Simulation summary

Y6GeSe2S3 (space group C2/m, monoclinic); r2SCAN; V_zz(Ge) -0.36 ×10²¹ V/m²; quadrupole asymmetry parameter for germanium 0.84; Ge NQCC (absolute value) 1.71 MHz; maximum germanium nuclear quadrupole resonance (NQR) frequency 0.268 MHz; V_zz(Se) 1.99 ×10²¹ V/m²; quadrupole asymmetry parameter for selenium 0.02
TiCu2S3 (space group Cmc2_1, orthorhombic); r2SCAN; V_zz(Cu) 2.53 ×10²¹ V/m²; quadrupole asymmetry parameter for copper 0.63; Cu NQCC (absolute value) 13.5 MHz; maximum copper nuclear quadrupole resonance (NQR) frequency 7.17 MHz; V_zz(Ti) 1.87 ×10²¹ V/m²; quadrupole asymmetry parameter for titanium 0.94
AlGa2MgBa (space group I-4m2, tetragonal); r2SCAN; V_zz(Ba) 5.61 ×10²¹ V/m²; quadrupole asymmetry parameter for barium 0.00; Ba NQCC (absolute value) 32.0 MHz; maximum barium nuclear quadrupole resonance (NQR) frequency 16.0 MHz; V_zz(Mg) -1.09 ×10²¹ V/m²; quadrupole asymmetry parameter for magnesium 0.00
ZnLi4TeO6 (space group C2, monoclinic); r2SCAN; V_zz(Zn) 2.30 ×10²¹ V/m²; quadrupole asymmetry parameter for zinc 0.42; Zn NQCC (absolute value) 6.78 MHz; maximum zinc nuclear quadrupole resonance (NQR) frequency 1.97 MHz; V_zz(Te) -2.02 ×10²¹ V/m²; quadrupole asymmetry parameter for tellurium 0.01
NiEuGe2 (space group Cmcm, orthorhombic); r2SCAN; V_zz(Eu) 4.93 ×10²¹ V/m²; quadrupole asymmetry parameter for europium 0.32; Eu NQCC (absolute value) 108 MHz; maximum europium nuclear quadrupole resonance (NQR) frequency 31.7 MHz; V_zz(Ni) -1.88 ×10²¹ V/m²; quadrupole asymmetry parameter for nickel 0.94
Sn2AuPd3 (space group P-3m1, trigonal); r2SCAN; V_zz(Sn) 9.26 ×10²¹ V/m²; quadrupole asymmetry parameter for tin 0.00
Y2AlSnC (space group P4/mmm); r2SCAN; V_zz(Y) -15.9 ×10²¹ V/m²; quadrupole asymmetry parameter for yttrium 0.04; V_zz(Al) -5.08 ×10²¹ V/m²; quadrupole asymmetry parameter for aluminum 0.00; Al NQCC (absolute value) 18.0 MHz; maximum aluminum nuclear quadrupole resonance (NQR) frequency 5.41 MHz
In3SrK3I8 (space group R-3m, rhombohedral); r2SCAN+rVV10; V_zz(K) 0.30 ×10²¹ V/m²; quadrupole asymmetry parameter for potassium 0.70; K NQCC (absolute value) 0.443 MHz; maximum potassium nuclear quadrupole resonance (NQR) frequency 0.239 MHz; V_zz(Sr) 0.013 ×10²¹ V/m²; quadrupole asymmetry parameter for strontium 0.00